Relaxed structures from a DFT study of these cases:
- HfCl4 adsorbed on a full inhibitor layer of dichlorodimethylsilane (bound by SiMe2Cl2 + H* → SiC2H6Cl* + HCl; 3.3 per nm²) on amorphous HfO2 with 6.7 OH per nm²
- the reaction HfCl4 → HfCl3* + Cl* at a full inhibitor layer of dichlorodimethylsilane (bound by SiMe2Cl2 + H* → SiC2H6Cl* + HCl; 3.3 per nm²) on amorphous HfO2 with 6.7 OH per nm²
- the reaction O-H* + HfCl4 → O-HfCl3* + HCl at a full inhibitor layer of dichlorodimethylsilane (bound by SiMe2Cl2 + H* → SiC2H6Cl* + HCl; 3.3 per nm²) on amorphous HfO2 with 6.7 OH per nm²
- the reaction O-[C2H6ClSi]* + HfCl4 → O-HfCl3* + [C2H6ClSi]Cl at a full inhibitor layer of dichlorodimethylsilane (bound by SiMe2Cl2 + H* → SiC2H6Cl* + HCl; 3.3 per nm²) on amorphous HfO2 with 6.7 OH per nm²
- HfCl4 adsorbed on a full inhibitor layer of dichlorodimethylsilane (bound by SiMe2Cl2 + H* → SiC2H6Cl* + HCl; 3.3 per nm²), less one molecule per cell, on amorphous HfO2 with 6.7 OH per nm²
- the reaction HfCl4 → HfCl3* + Cl* at a full inhibitor layer of dichlorodimethylsilane (bound by SiMe2Cl2 + H* → SiC2H6Cl* + HCl; 3.3 per nm²), less one molecule per cell, on amorphous HfO2 with 6.7 OH per nm²
- the reaction O-H* + HfCl4 → O-HfCl3* + HCl at a full inhibitor layer of dichlorodimethylsilane (bound by SiMe2Cl2 + H* → SiC2H6Cl* + HCl; 3.3 per nm²), less one molecule per cell, on amorphous HfO2 with 6.7 OH per nm²
- the reaction O-[C2H6ClSi]* + HfCl4 → O-HfCl3* + [C2H6ClSi]Cl at a full inhibitor layer of dichlorodimethylsilane (bound by SiMe2Cl2 + H* → SiC2H6Cl* + HCl; 3.3 per nm²), less one molecule per cell, on amorphous HfO2 with 6.7 OH per nm²

They can include metastable forms and reference structures, such as a clean host or a free molecule. Learned potentials proposed many of the starting structures, and made any amorphous part.

A slab (C8Cl8H34Hf29O63Si4), relaxed in r2SCAN+rVV10 with the first 49 atoms held:
146
Lattice="11.0452 0 0 -0.3012 10.8186 0 0 0 30" pbc="T T F"
H 3.936 6.808 6
O 4.147 7.473 6.655
H 0.503 1.544 7.021
H 2.618 3.776 7.005
O 1.034 0.885 7.479
O 1.971 3.436 7.627
H 6.892 8.544 7.691
O 1.544 9.102 7.87
O 9.528 8.735 8.066
Hf 3.057 7.979 8.209
H 4.377 10.627 8.22
O 2.018 6.307 8.3
O 4.565 9.685 8.312
O 6.901 8.257 8.61
Hf -0.088 9.996 8.559
O 10.165 4.413 8.75
Hf 2.333 1.742 8.914
O 4.261 1.958 8.916
Hf 1.026 4.792 8.981
H 6.879 6.044 8.958
O 9.872 0.572 9.287
O 6.962 5.309 9.578
O 7.571 2.533 9.751
Hf 8.725 8.243 9.782
O 1.72 0.124 9.932
Hf 5.617 9.168 10.042
O 1.548 3.061 10.13
Hf 8.717 4.309 10.109
O 3.958 7.954 10.117
Hf 5.618 2.347 10.356
O 9.403 6.454 10.389
O 10.53 9.066 10.431
O 5.564 0.263 10.567
Hf 8.797 1.012 10.78
O 7.66 9.826 10.836
O 0.983 5.385 10.872
O 5.046 4.194 10.951
O 6.887 7.56 10.973
O 9.74 2.813 11.216
Hf 6.206 5.764 11.69
O 1.466 8.172 11.661
Hf 0.733 10.249 11.7
Hf -0.152 6.857 11.828
Hf 0.517 3.438 11.92
O 7.726 4.499 11.956
O 4.279 2.079 12.061
O 6.846 1.814 12.203
Hf 3.387 7.977 12.179
O 5.192 9.052 12.168
O 9.965 0.19 12.259
O 0.994 1.497 12.342
O 4.182 6.135 12.371
Hf 5.189 0.313 12.648
O 10.276 5.045 12.585
O 2.787 10.192 12.575
Hf 4.058 3.948 12.823
O 9.389 8.12 12.826
Hf 7.367 8.651 12.772
O 2.072 4.04 13.151
O 6.775 6.842 13.458
O 6.734 10.438 13.495
Hf 7.431 3.181 13.579
O 5.795 4.331 13.622
O 0.434 9.918 13.726
O 0.39 6.87 13.897
Hf 10.766 1.075 13.979
O -0.06 3.163 14.19
O 8.844 1.784 14.328
O 3.006 8.1 14.261
O 4.491 0.08 14.549
Hf 10.243 5.153 14.565
Hf 2.254 10.114 14.743
O 3.843 2.782 14.779
O 8.262 4.753 14.807
Hf 10.135 8.619 14.761
O 6.474 1.857 14.921
O 1.554 1.239 15.035
H 4.972 6.31 15.035
O 7.852 8.675 14.98
Hf 1.876 3.352 15.086
Hf 7.863 0.196 15.155
O 3.191 5.236 15.202
Hf 7.494 6.593 15.415
Hf 1.857 6.846 15.382
O 9.566 10.524 15.355
O 9.551 6.84 15.613
O 0.762 5.03 15.795
O 0.959 8.662 15.846
Hf 4.825 1.527 15.941
O 5.444 6.252 15.884
O 3.407 0.019 16.659
O 6.587 0.185 16.816
H 8.61 3.38 16.983
Hf 4.128 5.015 16.995
H 10.184 4.212 17.13
H 10.863 1.952 17.201
O 5.311 3.266 17.176
O 2.585 3.438 17.155
O 2.739 6.636 17.272
H 0.935 0.62 17.405
O 7.487 6.182 17.42
H 2.933 -0.001 17.497
C 9.279 3.913 17.664
H 8.366 8.659 17.812
H 4.304 9.21 17.766
C 0.535 1.505 17.892
H 5.878 3.224 17.963
H 2.613 7.114 18.1
H 5.508 7.953 18.091
H 8.942 10.319 18.076
Si 6.47 10.202 18.248
Si 1.815 2.731 18.432
Si 8.404 5.348 18.442
C 5.139 8.931 18.411
C 8.208 9.572 18.393
H 9.576 3.228 18.458
H -0.018 1.192 18.784
O 4.443 5.418 18.933
H 10.209 6.957 18.866
H 0.588 4.754 18.957
Cl 1.164 9.167 19.008
Cl 3.3 1.677 19.448
H 4.778 8.851 19.436
H 8.424 9.339 19.438
C 9.487 6.422 19.49
C 1.115 4.007 19.554
Cl 6.58 0.82 19.729
Cl 7.206 4.259 19.809
H 8.897 7.164 20.029
H 1.883 4.528 20.117
H 6.49 7.301 20.148
H 10.035 5.837 20.23
H 0.413 3.564 20.265
Si 4.573 5.786 20.491
Cl 2.693 6.882 20.872
C 5.898 6.979 21.003
Hf 1.469 9.374 21.327
H 3.395 3.864 21.533
H 5.478 7.859 21.492
Cl 0.58 0.527 21.63
H 5.144 3.662 21.592
C 4.337 4.39 21.681
H 6.566 6.479 21.707
Cl 3.55 10.002 22.15
H 4.345 4.791 22.697
Cl 0.141 8.023 22.665

A slab (C8Cl8H34Hf29O63Si4), relaxed in r2SCAN+rVV10 with the first 49 atoms held:
146
Lattice="11.0452 0 0 -0.3012 10.8186 0 0 0 30" pbc="T T F"
H 3.936 6.808 6
O 4.147 7.473 6.655
H 0.503 1.544 7.021
H 2.618 3.776 7.005
O 1.034 0.885 7.479
O 1.971 3.436 7.627
H 6.892 8.544 7.691
O 1.544 9.102 7.87
O 9.528 8.735 8.066
Hf 3.057 7.979 8.209
H 4.377 10.627 8.22
O 2.018 6.307 8.3
O 4.565 9.685 8.312
O 6.901 8.257 8.61
Hf -0.088 9.996 8.559
O 10.165 4.413 8.75
Hf 2.333 1.742 8.914
O 4.261 1.958 8.916
Hf 1.026 4.792 8.981
H 6.879 6.044 8.958
O 9.872 0.572 9.287
O 6.962 5.309 9.578
O 7.571 2.533 9.751
Hf 8.725 8.243 9.782
O 1.72 0.124 9.932
Hf 5.617 9.168 10.042
O 1.548 3.061 10.13
Hf 8.717 4.309 10.109
O 3.958 7.954 10.117
Hf 5.618 2.347 10.356
O 9.403 6.454 10.389
O 10.53 9.066 10.431
O 5.564 0.263 10.567
Hf 8.797 1.012 10.78
O 7.66 9.826 10.836
O 0.983 5.385 10.872
O 5.046 4.194 10.951
O 6.887 7.56 10.973
O 9.74 2.813 11.216
Hf 6.206 5.764 11.69
O 1.466 8.172 11.661
Hf 0.733 10.249 11.7
Hf -0.152 6.857 11.828
Hf 0.517 3.438 11.92
O 7.726 4.499 11.956
O 4.279 2.079 12.061
O 6.846 1.814 12.203
Hf 3.387 7.977 12.179
O 5.192 9.052 12.168
O 9.965 0.19 12.259
O 0.995 1.496 12.342
O 4.183 6.136 12.375
Hf 5.191 0.314 12.646
O 10.275 5.045 12.585
O 2.786 10.19 12.576
Hf 4.057 3.948 12.822
O 9.388 8.119 12.828
Hf 7.367 8.651 12.772
O 2.072 4.036 13.151
O 6.776 6.843 13.459
O 6.734 10.439 13.495
Hf 7.431 3.183 13.579
O 5.794 4.331 13.621
O 0.434 9.918 13.727
O 0.39 6.869 13.897
Hf 10.766 1.075 13.978
O -0.06 3.163 14.189
O 8.845 1.785 14.325
O 3.006 8.101 14.262
O 4.491 0.082 14.547
Hf 10.242 5.153 14.564
Hf 2.255 10.114 14.742
O 3.845 2.786 14.788
O 8.261 4.754 14.809
Hf 10.135 8.62 14.763
O 6.477 1.861 14.924
O 1.556 1.239 15.035
H 4.98 6.274 15.027
O 7.85 8.676 14.985
Hf 1.875 3.351 15.086
Hf 7.865 0.198 15.153
O 3.186 5.236 15.199
Hf 7.495 6.595 15.417
Hf 1.856 6.845 15.381
O 9.566 10.525 15.357
O 9.551 6.84 15.613
O 0.759 5.027 15.796
O 0.959 8.662 15.846
Hf 4.829 1.525 15.942
O 5.447 6.229 15.88
O 3.414 0.016 16.662
O 6.593 0.189 16.816
H 8.597 3.392 16.98
Hf 4.121 5.008 16.994
H 10.172 4.218 17.142
H 10.844 1.965 17.172
O 5.299 3.255 17.192
O 2.576 3.441 17.159
O 2.734 6.631 17.272
H 0.925 0.641 17.389
O 7.485 6.19 17.426
H 4.408 9.057 17.525
H 2.651 10.796 17.507
C 9.264 3.916 17.67
H 8.41 8.699 17.795
C 0.511 1.521 17.871
H 5.858 3.217 17.984
H 2.606 7.104 18.102
H 5.59 7.874 18.107
H 8.92 10.364 18.149
Si 6.453 10.168 18.228
C 5.151 8.855 18.298
Si 1.787 2.743 18.428
C 8.203 9.58 18.409
H 9.556 3.224 18.459
Si 8.391 5.349 18.451
H 10.996 1.204 18.756
O 4.443 5.416 18.928
H 10.185 6.963 18.9
H 0.597 4.796 18.955
Cl 1.097 9.191 18.991
H 4.643 8.83 19.264
Cl 3.241 1.677 19.473
C 1.087 4.023 19.549
C 9.465 6.415 19.515
H 8.39 9.309 19.45
Cl 6.483 0.735 19.746
Cl 7.187 4.256 19.815
H 1.854 4.509 20.144
H 8.868 7.146 20.061
H 6.49 7.307 20.117
H 0.356 3.584 20.232
H 10.014 5.825 20.249
Si 4.556 5.82 20.477
Cl 2.667 6.917 20.798
C 5.873 7.03 20.971
Hf 1.395 9.381 21.311
H 5.447 7.937 21.403
H 3.41 3.878 21.517
Cl 0.47 0.508 21.632
H 5.16 3.762 21.676
C 4.316 4.453 21.699
H 6.518 6.562 21.717
Cl 3.461 10.016 22.162
Cl 0.096 7.984 22.631
H 4.252 4.885 22.701

A slab (C8Cl8H34Hf29O63Si4), relaxed in r2SCAN+rVV10 with the first 49 atoms held:
146
Lattice="11.0452 0 0 -0.3012 10.8186 0 0 0 30" pbc="T T F"
H 3.936 6.808 6
O 4.147 7.473 6.655
H 0.503 1.544 7.021
H 2.618 3.776 7.005
O 1.034 0.885 7.479
O 1.971 3.436 7.627
H 6.892 8.544 7.691
O 1.544 9.102 7.87
O 9.528 8.735 8.066
Hf 3.057 7.979 8.209
H 4.377 10.627 8.22
O 2.018 6.307 8.3
O 4.565 9.685 8.312
O 6.901 8.257 8.61
Hf -0.088 9.996 8.559
O 10.165 4.413 8.75
Hf 2.333 1.742 8.914
O 4.261 1.958 8.916
Hf 1.026 4.792 8.981
H 6.879 6.044 8.958
O 9.872 0.572 9.287
O 6.962 5.309 9.578
O 7.571 2.533 9.751
Hf 8.725 8.243 9.782
O 1.72 0.124 9.932
Hf 5.617 9.168 10.042
O 1.548 3.061 10.13
Hf 8.717 4.309 10.109
O 3.958 7.954 10.117
Hf 5.618 2.347 10.356
O 9.403 6.454 10.389
O 10.53 9.066 10.431
O 5.564 0.263 10.567
Hf 8.797 1.012 10.78
O 7.66 9.826 10.836
O 0.983 5.385 10.872
O 5.046 4.194 10.951
O 6.887 7.56 10.973
O 9.74 2.813 11.216
Hf 6.206 5.764 11.69
O 1.466 8.172 11.661
Hf 0.733 10.249 11.7
Hf -0.152 6.857 11.828
Hf 0.517 3.438 11.92
O 7.726 4.499 11.956
O 4.279 2.079 12.061
O 6.846 1.814 12.203
Hf 3.387 7.977 12.179
O 5.192 9.052 12.168
O 9.966 0.191 12.258
O 0.995 1.497 12.342
O 4.182 6.135 12.372
Hf 5.191 0.313 12.647
O 10.275 5.045 12.584
O 2.787 10.192 12.575
Hf 4.057 3.947 12.821
O 9.388 8.119 12.827
Hf 7.367 8.649 12.772
O 2.072 4.039 13.152
O 6.776 6.841 13.459
O 6.735 10.438 13.495
Hf 7.43 3.182 13.58
O 5.793 4.328 13.622
O 0.434 9.918 13.726
O 0.391 6.869 13.895
Hf 10.765 1.075 13.979
O -0.061 3.163 14.189
O 8.843 1.784 14.328
O 3.007 8.101 14.259
O 4.493 0.079 14.548
Hf 10.243 5.153 14.563
Hf 2.255 10.113 14.741
O 3.842 2.782 14.786
O 8.262 4.754 14.808
Hf 10.137 8.62 14.762
O 6.475 1.858 14.923
O 1.551 1.239 15.038
H 4.985 6.257 15.039
O 7.85 8.674 14.984
Hf 1.875 3.35 15.086
Hf 7.864 0.195 15.155
O 3.19 5.234 15.206
Hf 7.497 6.596 15.419
Hf 1.859 6.845 15.379
O 9.565 10.524 15.355
O 9.553 6.84 15.61
O 0.763 5.031 15.791
O 0.96 8.661 15.844
Hf 4.827 1.524 15.943
O 5.453 6.219 15.892
O 3.41 0.013 16.657
O 6.592 0.184 16.82
H 8.644 3.412 16.97
Hf 4.117 5.007 17.003
H 10.209 4.255 17.149
H 10.848 1.945 17.208
O 5.297 3.257 17.189
O 2.569 3.437 17.162
O 2.739 6.642 17.27
H 0.931 0.619 17.402
O 7.502 6.205 17.429
H 2.638 10.809 17.498
C 9.3 3.941 17.667
H 4.335 9.155 17.687
H 8.387 8.672 17.796
C 0.525 1.498 17.895
H 5.864 3.219 17.975
H 2.613 7.129 18.091
H 5.542 7.917 18.07
H 8.937 10.333 18.106
Si 6.468 10.183 18.241
Si 1.802 2.726 18.437
C 5.148 8.893 18.365
C 8.211 9.569 18.396
H 9.591 3.247 18.455
Si 8.406 5.36 18.451
H -0.022 1.176 18.786
O 4.422 5.409 18.943
H 10.192 6.976 18.93
H 0.673 4.809 18.998
Cl 1.171 9.148 19.004
Cl 3.288 1.667 19.446
H 4.747 8.818 19.376
H 8.417 9.314 19.439
C 9.472 6.416 19.535
C 1.107 3.992 19.578
Cl 6.544 0.771 19.746
Cl 7.193 4.246 19.786
H 8.875 7.135 20.096
H 6.479 7.285 20.136
H 0.329 3.557 20.209
H 1.863 4.421 20.229
H 10.023 5.811 20.256
Si 4.557 5.781 20.498
Cl 2.669 6.855 20.897
C 5.88 6.984 20.995
Hf 1.464 9.352 21.324
H 3.447 3.805 21.524
H 5.461 7.877 21.46
Cl 0.578 0.51 21.616
H 5.201 3.704 21.644
C 4.351 4.387 21.697
H 6.54 6.498 21.715
Cl 3.541 9.983 22.149
H 4.304 4.798 22.708
Cl 0.121 8.016 22.664

A slab (C8Cl4H34Hf28O63Si4), relaxed in r2SCAN+rVV10 with the first 49 atoms held:
141
Lattice="11.0452 0 0 -0.3012 10.8186 0 0 0 30" pbc="T T F"
H 3.936 6.808 6
O 4.147 7.473 6.655
H 0.503 1.544 7.021
H 2.618 3.776 7.005
O 1.034 0.885 7.479
O 1.971 3.436 7.627
H 6.892 8.544 7.691
O 1.544 9.102 7.87
O 9.528 8.735 8.066
Hf 3.057 7.979 8.209
H 4.377 10.627 8.22
O 2.018 6.307 8.3
O 4.565 9.685 8.312
O 6.901 8.257 8.61
Hf -0.088 9.996 8.559
O 10.165 4.413 8.75
Hf 2.333 1.742 8.914
O 4.261 1.958 8.916
Hf 1.026 4.792 8.981
H 6.879 6.044 8.958
O 9.872 0.572 9.287
O 6.962 5.309 9.578
O 7.571 2.533 9.751
Hf 8.725 8.243 9.782
O 1.72 0.124 9.932
Hf 5.617 9.168 10.042
O 1.548 3.061 10.13
Hf 8.717 4.309 10.109
O 3.958 7.954 10.117
Hf 5.618 2.347 10.356
O 9.403 6.454 10.389
O 10.53 9.066 10.431
O 5.564 0.263 10.567
Hf 8.797 1.012 10.78
O 7.66 9.826 10.836
O 0.983 5.385 10.872
O 5.046 4.194 10.951
O 6.887 7.56 10.973
O 9.74 2.813 11.216
Hf 6.206 5.764 11.69
O 1.466 8.172 11.661
Hf 0.733 10.249 11.7
Hf -0.152 6.857 11.828
Hf 0.517 3.438 11.92
O 7.726 4.499 11.956
O 4.279 2.079 12.061
O 6.846 1.814 12.203
Hf 3.387 7.977 12.179
O 5.192 9.052 12.168
O 9.97 0.189 12.257
O 0.999 1.496 12.345
O 4.184 6.137 12.374
Hf 5.185 0.312 12.65
O 10.277 5.046 12.585
O 2.787 10.192 12.581
Hf 4.056 3.948 12.822
O 9.39 8.12 12.829
Hf 7.369 8.649 12.772
O 2.071 4.034 13.144
O 6.782 6.84 13.457
O 6.733 10.437 13.493
Hf 7.432 3.184 13.573
O 5.795 4.334 13.616
O 0.439 9.916 13.73
O 0.389 6.87 13.901
Hf 10.771 1.074 13.979
O -0.058 3.162 14.185
O 8.849 1.788 14.318
O 3.002 8.104 14.264
O 4.492 0.073 14.557
Hf 10.244 5.153 14.565
O 3.846 2.786 14.779
O 8.266 4.753 14.805
Hf 10.136 8.62 14.766
Hf 2.254 10.115 14.755
O 6.476 1.864 14.906
H 4.994 6.219 14.994
O 7.85 8.674 14.984
Hf 7.869 0.207 15.144
O 1.55 1.235 15.053
Hf 1.874 3.35 15.082
O 3.177 5.228 15.181
Hf 7.496 6.588 15.416
Hf 1.858 6.841 15.382
O 9.566 10.526 15.355
O 9.552 6.84 15.615
O 0.755 5.019 15.801
Hf 4.835 1.534 15.939
O 5.451 6.193 15.854
O 0.961 8.665 15.861
O 3.437 0.039 16.687
O 6.617 0.232 16.817
H 8.528 3.325 16.978
Hf 4.124 4.995 16.98
O 2.581 3.405 17.148
H 10.112 4.136 17.097
H 4.66 8.846 17.058
O 5.3 3.24 17.198
H 10.864 1.823 17.253
O 2.726 6.611 17.258
O 7.479 6.144 17.415
H 3.005 0.028 17.546
H 0.994 0.564 17.567
C 9.216 3.843 17.651
H 8.438 8.684 17.713
C 0.55 1.468 17.981
H 5.844 3.218 18.003
H 5.654 7.761 18.035
C 5.18 8.743 18.012
H 2.616 7.031 18.123
H 8.9 10.343 18.149
Si 6.436 10.09 18.153
Si 1.794 2.768 18.447
H 9.523 3.149 18.433
Si 8.358 5.282 18.448
C 8.196 9.533 18.358
H 0.515 4.795 18.786
H 4.434 8.79 18.807
H 0.003 1.199 18.891
O 4.428 5.423 18.894
H 10.15 6.907 18.899
H 8.359 9.219 19.39
C 1.063 4.125 19.451
C 9.432 6.354 19.512
Cl 3.215 1.767 19.586
Cl 6.354 0.495 19.78
Cl 7.14 4.204 19.806
H 1.823 4.722 19.949
H 6.484 7.299 19.981
H 8.82 7.079 20.051
H 0.376 3.741 20.209
H 9.984 5.77 20.249
Si 4.39 6.042 20.386
Cl 2.679 7.318 20.413
C 5.83 7.135 20.837
H 5.493 8.105 21.205
H 3.187 4.183 21.536
H 6.42 6.652 21.619
C 4.08 4.782 21.708
H 4.932 4.103 21.771
H 3.974 5.287 22.672

A slab (C8Cl4H34Hf28O63Si4), relaxed in r2SCAN+rVV10 with the first 49 atoms held:
141
Lattice="11.0452 0 0 -0.3012 10.8186 0 0 0 30" pbc="T T F"
H 3.936 6.808 6
O 4.147 7.473 6.655
H 0.503 1.544 7.021
H 2.618 3.776 7.005
O 1.034 0.885 7.479
O 1.971 3.436 7.627
H 6.892 8.544 7.691
O 1.544 9.102 7.87
O 9.528 8.735 8.066
Hf 3.057 7.979 8.209
H 4.377 10.627 8.22
O 2.018 6.307 8.3
O 4.565 9.685 8.312
O 6.901 8.257 8.61
Hf -0.088 9.996 8.559
O 10.165 4.413 8.75
Hf 2.333 1.742 8.914
O 4.261 1.958 8.916
Hf 1.026 4.792 8.981
H 6.879 6.044 8.958
O 9.872 0.572 9.287
O 6.962 5.309 9.578
O 7.571 2.533 9.751
Hf 8.725 8.243 9.782
O 1.72 0.124 9.932
Hf 5.617 9.168 10.042
O 1.548 3.061 10.13
Hf 8.717 4.309 10.109
O 3.958 7.954 10.117
Hf 5.618 2.347 10.356
O 9.403 6.454 10.389
O 10.53 9.066 10.431
O 5.564 0.263 10.567
Hf 8.797 1.012 10.78
O 7.66 9.826 10.836
O 0.983 5.385 10.872
O 5.046 4.194 10.951
O 6.887 7.56 10.973
O 9.74 2.813 11.216
Hf 6.206 5.764 11.69
O 1.466 8.172 11.661
Hf 0.733 10.249 11.7
Hf -0.152 6.857 11.828
Hf 0.517 3.438 11.92
O 7.726 4.499 11.956
O 4.279 2.079 12.061
O 6.846 1.814 12.203
Hf 3.387 7.977 12.179
O 5.192 9.052 12.168
O 9.97 0.189 12.257
O 1 1.495 12.345
O 4.184 6.138 12.375
Hf 5.184 0.312 12.649
O 10.277 5.046 12.586
O 2.787 10.192 12.581
Hf 4.056 3.949 12.823
O 9.39 8.121 12.828
Hf 7.368 8.651 12.772
O 2.071 4.034 13.144
O 6.781 6.84 13.456
O 6.732 10.439 13.492
Hf 7.432 3.185 13.572
O 5.796 4.335 13.616
O 0.439 9.916 13.731
O 0.387 6.871 13.902
Hf 10.772 1.074 13.979
O -0.056 3.162 14.187
O 8.85 1.788 14.315
O 3.002 8.104 14.265
O 4.491 0.076 14.556
Hf 10.244 5.153 14.566
O 3.847 2.787 14.778
O 8.265 4.752 14.802
Hf 10.135 8.62 14.766
Hf 2.254 10.116 14.756
O 6.479 1.865 14.91
H 4.984 6.246 14.993
O 7.85 8.676 14.982
Hf 7.87 0.208 15.143
O 1.551 1.235 15.056
Hf 1.875 3.352 15.084
O 3.176 5.229 15.182
Hf 7.494 6.586 15.412
Hf 1.857 6.843 15.383
O 9.567 10.527 15.355
O 9.549 6.84 15.616
O 0.754 5.021 15.803
O 5.445 6.211 15.849
Hf 4.836 1.535 15.94
O 0.96 8.666 15.862
O 3.442 0.036 16.688
O 6.618 0.23 16.817
H 8.532 3.318 16.948
Hf 4.128 5.002 16.978
O 2.586 3.409 17.148
H 10.118 4.117 17.107
H 4.675 8.83 17.06
O 5.304 3.247 17.192
H 10.881 1.812 17.275
O 2.73 6.618 17.257
O 7.471 6.123 17.409
H 3.012 0.022 17.549
H 1.017 0.559 17.584
C 9.21 3.823 17.641
H 8.443 8.673 17.706
C 0.572 1.462 18
H 5.85 3.225 17.995
C 5.192 8.737 18.017
H 2.625 7.04 18.12
H 5.665 7.756 18.053
Si 6.447 10.085 18.15
H 8.914 10.332 18.13
C 8.207 9.526 18.346
H 9.498 3.115 18.419
Si 8.349 5.259 18.44
Si 1.811 2.77 18.454
H 0.468 4.751 18.793
H 4.445 8.794 18.81
H 0.032 1.192 18.913
O 4.428 5.425 18.895
H 10.149 6.873 18.901
H 8.374 9.216 19.379
C 1.069 4.125 19.453
C 9.419 6.33 19.509
Cl 3.249 1.786 19.586
Cl 6.376 0.489 19.782
Cl 7.129 4.178 19.794
H 1.823 4.768 19.9
H 8.807 7.064 20.033
H 6.479 7.308 19.982
H 0.43 3.737 20.249
H 9.957 5.749 20.257
Si 4.394 6.037 20.39
Cl 2.698 7.331 20.42
C 5.845 7.112 20.845
H 5.517 8.068 21.256
H 3.149 4.214 21.55
H 6.453 6.603 21.595
H 4.894 4.064 21.747
C 4.067 4.777 21.707
H 4.001 5.277 22.676

A slab (C8Cl8H34Hf29O63Si4), relaxed in r2SCAN+rVV10 with the first 49 atoms held:
146
Lattice="11.0452 0 0 -0.3012 10.8186 0 0 0 30" pbc="T T F"
H 3.936 6.808 6
O 4.147 7.473 6.655
H 0.503 1.544 7.021
H 2.618 3.776 7.005
O 1.034 0.885 7.479
O 1.971 3.436 7.627
H 6.892 8.544 7.691
O 1.544 9.102 7.87
O 9.528 8.735 8.066
Hf 3.057 7.979 8.209
H 4.377 10.627 8.22
O 2.018 6.307 8.3
O 4.565 9.685 8.312
O 6.901 8.257 8.61
Hf -0.088 9.996 8.559
O 10.165 4.413 8.75
Hf 2.333 1.742 8.914
O 4.261 1.958 8.916
Hf 1.026 4.792 8.981
H 6.879 6.044 8.958
O 9.872 0.572 9.287
O 6.962 5.309 9.578
O 7.571 2.533 9.751
Hf 8.725 8.243 9.782
O 1.72 0.124 9.932
Hf 5.617 9.168 10.042
O 1.548 3.061 10.13
Hf 8.717 4.309 10.109
O 3.958 7.954 10.117
Hf 5.618 2.347 10.356
O 9.403 6.454 10.389
O 10.53 9.066 10.431
O 5.564 0.263 10.567
Hf 8.797 1.012 10.78
O 7.66 9.826 10.836
O 0.983 5.385 10.872
O 5.046 4.194 10.951
O 6.887 7.56 10.973
O 9.74 2.813 11.216
Hf 6.206 5.764 11.69
O 1.466 8.172 11.661
Hf 0.733 10.249 11.7
Hf -0.152 6.857 11.828
Hf 0.517 3.438 11.92
O 7.726 4.499 11.956
O 4.279 2.079 12.061
O 6.846 1.814 12.203
Hf 3.387 7.977 12.179
O 5.192 9.052 12.168
O 9.977 0.196 12.245
O 1.01 1.497 12.359
O 4.176 6.133 12.36
O 10.272 5.033 12.577
O 2.78 10.196 12.593
Hf 5.175 0.32 12.695
Hf 4.044 3.949 12.808
O 9.38 8.114 12.825
Hf 7.356 8.661 12.793
O 2.064 4.103 13.158
O 6.773 6.851 13.47
Hf 7.444 3.209 13.565
O 5.79 4.349 13.601
O 6.69 10.437 13.575
O 0.394 9.897 13.694
O 0.415 6.862 13.878
Hf 10.752 1.068 13.977
O -0.043 3.141 14.203
O 3.047 8.075 14.214
O 8.824 1.769 14.277
Hf 10.277 5.147 14.557
O 4.378 0.064 14.691
O 3.828 2.756 14.687
Hf 2.191 10.061 14.665
O 8.29 4.744 14.81
Hf 10.134 8.59 14.751
O 6.433 1.89 14.875
O 7.871 8.66 14.984
O 1.564 1.165 15.057
Hf 1.89 3.339 15.098
Hf 7.854 0.243 15.214
H 5.149 5.753 15.175
O 9.548 10.516 15.341
O 3.248 5.113 15.393
Hf 7.512 6.586 15.417
Hf 1.974 6.786 15.351
O 9.571 6.811 15.568
O 0.801 5.043 15.775
O 1.027 8.635 15.776
Hf 4.853 1.641 15.933
O 5.604 5.921 16.022
O 6.392 0.078 16.752
H 10.695 2.103 16.936
O 2.409 3.172 17.149
O 3.013 6.901 17.13
Hf 4.068 4.962 17.305
H 0.038 0.453 17.416
Cl 8.012 2.619 17.364
H 9.617 8.901 17.368
Cl 3.073 0.192 17.48
O 4.986 3.018 17.499
O 7.749 6.616 17.497
H 5.394 8.126 17.497
H 9.994 4.583 17.582
C 0.105 1.497 17.721
H 0.027 7.948 17.663
H 2.699 7.34 17.94
Si 1.84 1.98 18.091
C 10.114 8.242 18.082
H 8.74 10.488 18.067
H 6.633 5.81 18.151
Si 6.277 10.275 18.259
Si 9.098 6.729 18.424
C 5.405 8.668 18.444
O 5.914 5.187 18.523
C 10.164 5.211 18.456
H 0.172 5.503 18.463
H 10.546 1.644 18.62
H 4.37 8.824 18.755
C 8.006 10.427 18.868
H 10.322 8.833 18.973
Hf 6.322 3.315 19.079
O 3.213 5.149 19.087
H 5.899 8.047 19.192
H 9.953 4.599 19.332
H 8.411 0.519 19.458
H 8.257 9.581 19.506
Cl 5.569 0.751 19.622
C 2.118 2.018 19.893
Cl 1.9 7.729 19.882
H 3.118 2.297 20.209
H 1.868 1.031 20.294
H 1.409 2.735 20.316
Cl 8.355 6.96 20.39
Cl 8.241 3.184 20.529
Si 2.968 5.959 20.469
H 5.376 6.461 20.736
Cl 5.017 3.467 21.086
H 0.837 4.887 21.121
C 4.474 6.638 21.32
H 9.758 8.662 21.383
H 4.369 7.709 21.497
C 1.777 5.132 21.618
Cl 10.313 9.775 21.734
H 2.205 4.222 22.041
H 4.611 6.142 22.282
H 1.548 5.814 22.44
